Calculated properties

Sr-Ca-Pt-Ga compound SrCa3Pt4Ga2 (C2) by WC (remark: doubtful: it includes the strain energy of another functional's geometry) => energy of mixing from Ca2Pt2Ga and Sr2Pt2Ga in the Immm structure 7.443 meV/atom